Calculated properties

With MACE-MPA-0 (machine-learned potential), we obtain for OsO3 (space group P6/mmm) a lowest Γ-point phonon frequency excluding acoustic modes (imaginary reported as negative) of 215.6 1/cm.
With PET-OMAD-S (machine-learned potential), we obtain for ZnHg₃S₄ (space group R3m) a lowest Γ-point phonon frequency excluding acoustic modes (imaginary reported as negative) of 19.32 1/cm.
With PET-OMat-S (machine-learned potential), we obtain for CoNiIn₆ (space group P4/mmm) a lowest Γ-point phonon frequency excluding acoustic modes (imaginary reported as negative) of -28.70 1/cm.
Calculations on Nb2W3Sn (space group Cmmm) with PET-OMat-S (machine-learned potential) yield a lowest Γ-point phonon frequency excluding acoustic modes (imaginary reported as negative) of 63.73 1/cm.
With SevenNet-0 (machine-learned potential), we obtain for Sr₂Ti₂P₂OF₂ (space group I4/mmm) a lowest Γ-point phonon frequency excluding acoustic modes (imaginary reported as negative) of 84.56 1/cm.
With PET-MAD-S 1.6 (machine-learned potential), we obtain for Au2ZnSiS4 (space group I-4) a lowest Γ-point phonon frequency excluding acoustic modes (imaginary reported as negative) of -55.23 1/cm.
With EAM (force field), we obtain for Ni2CuAl (space group P2/m) (remark: doubtful: it relaxed to a cell whose proportions differ from the given one's by over 8%) a lowest Γ-point phonon frequency excluding acoustic modes (imaginary reported as negative) of 95.14 1/cm.
Calculations on KZnCoH6 (space group P312) with SevenNet-0+D3(BJ) (machine-learned potential) (remark: doubtful) yield a lowest Γ-point phonon frequency excluding acoustic modes (imaginary reported as negative) of 107.0 1/cm.
Calculations on Fe₂PtPdNi₂ (space group P4/mmm) with PBEsol yield a lowest Γ-point phonon frequency excluding acoustic modes (imaginary reported as negative) of 77.81 1/cm.
Calculations on CH₇F₅N₆O₂S (space group P-1) (at p = 2 GPa) with rVV10 yield a lowest Γ-point phonon frequency excluding acoustic modes (imaginary reported as negative) of 50.17 1/cm.
Calculations on MnC18N5H16O4 (space group P-1) with r2SCAN+rVV10 yield a lowest Γ-point phonon frequency excluding acoustic modes (imaginary reported as negative) of 41.79 1/cm.
With r2SCAN+rVV10, we obtain for HfTiS₂Se₂ (space group Cm) a lowest Γ-point phonon frequency excluding acoustic modes (imaginary reported as negative) of 16.19 1/cm.